DFT results

Within vdW-DF, a Nb dopant on a Ni site (Nb_Ni) in Ni2SiO4 spinel (1 out of 8) (remark: doubtful: it includes the strain energy of another functional's geometry) is found to have a substitution energy E_sub of -2.03 eV.
Within HSE06 hybrid DFT, Ga substituting for Si in Ag2SiS3 in Cmc21 (1 in 6) (remark: doubtful: it includes the strain energy of another functional's geometry) is found to have a substitution energy E_sub of 0.98 eV.
A Rb dopant on a Ba site (Rb_Ba) in BaAg2BiAs in P4/nmm, #129 (1 out of 8) was studied in PET-OMat-S (machine-learned potential), where its substitution energy E_sub equals 1.64 eV.
S substituting for Se (site 1 of 3) in Ag3PSe4 in Pmn21 (1 in 16) was studied in vdW-DF3-opt2 (remark: doubtful: it includes the strain energy of another functional's geometry), where its substitution energy E_sub equals -0.35 eV.
Within PBEsol+D3(BJ), Sb substituting for S in KHS in Cmcm (1 in 8) (remark: doubtful: it includes the strain energy of another functional's geometry) is found to have a substitution energy E_sub of 3.55 eV.
Cu substituting for Co in Co2AuSn4 in R-3m (1 in 8) was studied in rMS-RPBEl (remark: doubtful: it includes the strain energy of another functional's geometry), where its substitution energy E_sub equals -0.05 eV.
An As dopant on a Ge site (As_Ge) (site 1 of 3) in La2Ni3PtGe4 in C222, #21 (1 out of 12) was studied in SOGGA (remark: doubtful: it includes the strain energy of another functional's geometry), where its substitution energy E_sub equals -0.28 eV.
Within DFT (PBEsol), a Nb dopant on a Ti site (Nb_Ti) in TiFe3C in Pm-3m, #221 (1 out of 8) is found to have a substitution energy E_sub of 0.64 eV.
Si substituting for Ga in NiGaSn in F-43m (1 in 8) was studied in MACE-MPA-0 (machine-learned potential), where its substitution energy E_sub equals 0.39 eV.
Ni substituting for Pd (site 2 of 3) in Y2Pd4CuGa3 in C222 (1 in 12) was studied in DFT (PBEsol) (remark: doubtful: it relaxed to a cell whose proportions differ from the given one's by over 8%), where its substitution energy E_sub equals 0.68 eV.
Within HSE06 hybrid DFT, a Ge dopant on a P site (Ge_P) in montebrasite (LiHAlPO5) (1 out of 4) is found to have a substitution energy E_sub of 5.87 eV.
Cs substituting for Fr in Fr2MoAgBr6 in Fm-3m (1 in 8) was studied in DFT (PBEsol), where its substitution energy E_sub equals -0.15 eV.
Within BEEF-vdW, Zn substituting for Ag (13-fold site) in Ag2Cu3 in P4/nmm (1 in 16) is found to have a substitution energy E_sub of -0.23 eV.
A Rh dopant on a Si site (Rh_Si) in A15 Mo3Si in Pm-3n, #223 (1 out of 8) was studied in r2SCAN meta-GGA, where its substitution energy E_sub equals 1.28 eV.
Ba substituting for Rb in CsRbBr2F2 in I4mm (1 in 5) was studied in WC (remark: doubtful: it includes the strain energy of another functional's geometry), where its substitution energy E_sub equals -2.55 eV.
W substituting for Ta (site 1 of 3) in Ta3Nb5C4 in P3m1 (1 in 12) was studied in HSE06 hybrid DFT (remark: doubtful: it includes the strain energy of another functional's geometry), where its substitution energy E_sub equals 1.10 eV.
Sb substituting for S (site 2 of 2) in 4H-ZnS in P63mc (1 in 16) was studied in r²SCAN+rVV10 (remark: doubtful: it includes the strain energy of another functional's geometry), where its substitution energy E_sub equals 3.51 eV.
Within optB86b-vdW, a Pb dopant on an Ag site (Pb_Ag) (site 2 of 4) in Ag7Cu2 in P-3m1, #164 (1 out of 28) (remark: doubtful: it includes the strain energy of another functional's geometry) is found to have a substitution energy E_sub of 0.61 eV.
Within r2SCAN meta-GGA, a Pt dopant on an Ir site (Pt_Ir) (4-fold site) in Mg2Ir5AlB2 in P4/mbm, #127 (1 out of 20) is found to have a substitution energy E_sub of 0.01 eV.
An Au dopant on a Mg site (Au_Mg) in wurtzite-derived MgGeN2 (1 out of 8) was studied in r²SCAN+rVV10, where its substitution energy E_sub equals 5.70 eV.
A Sn dopant on a Ta site (Sn_Ta) (site 1 of 2) in 4Hc-TaSe2 (1 out of 12) was studied in PET-OMat-S (machine-learned potential) (remark: doubtful: it includes the strain energy of another functional's geometry), where its substitution energy E_sub equals 3.07 eV.
A S dopant on a N site (S_N) (3-fold site) in Hf3N2O3 in Cmc2_1, #36 (1 out of 8) was studied in DFT-LDA (remark: doubtful: it includes the strain energy of another functional's geometry), where its substitution energy E_sub equals 2.26 eV.
Within DFT (PBEsol), a Mn dopant on a Co site (Mn_Co) in TaCoNiSi3 in R3m, #160 (1 out of 4) is found to have a substitution energy E_sub of 0.76 eV.
Within r²SCAN+D3(BJ)-ATM+SOC, a K dopant on a Sr site (K_Sr) in perovskite SrSnO3 in Pnma, #62 (1 out of 8) is found to have a substitution energy E_sub of 5.16 eV.
Al substituting for Zn (6-fold site) in Cu2ZnO4 in R3m (1 in 4) was studied in SOGGA (remark: doubtful: it includes the strain energy of another functional's geometry), where its substitution energy E_sub equals -5.16 eV.
Within HSE06 hybrid DFT, a Se dopant on a Si site (Se_Si) in 2H-SiC in P6_3mc, #186 (1 out of 18) (remark: doubtful: it includes the strain energy of another functional's geometry) is found to have a substitution energy E_sub of 6.87 eV.
Within r2SCAN meta-GGA, a Fe dopant on a Ni site (Fe_Ni) (16-fold site) in TaNi5 in F-43m, #216 (1 out of 20) (remark: doubtful) is found to have a substitution energy E_sub of 0.38 eV.
Within DFT (PBEsol), a Fe dopant on a Mn site (Fe_Mn) in SrMnP in P4/nmm, #129 (1 out of 8) is found to have a substitution energy E_sub of -0.07 eV.
Within HSE06 hybrid DFT, K substituting for Ba (site 2 of 2) in Ba3ScZr2O9 in P-3m1 (1 in 6) is found to have a substitution energy E_sub of 5.38 eV.
Within DFT-LDA, a Zr dopant on a Sc site (Zr_Sc) in Sc2NbSi2 in P4/mbm, #127 (1 out of 12) (remark: doubtful: it includes the strain energy of another functional's geometry) is found to have a substitution energy E_sub of -0.42 eV.
Within HSE06 hybrid DFT, Ge substituting for Sn in TiV5Sn2 in P-4m2 (1 in 8) is found to have a substitution energy E_sub of -1.18 eV.
Within r²SCAN+rVV10, a Mo dopant on a Se site (Mo_Se) in β-InSe (1 out of 16) is found to have a substitution energy E_sub of 5.31 eV.